DFT results

## TaNbVN3 [P3m1]
PET-OMAD-S (machine-learned potential) results
bulk modulus B_0: 310 GPa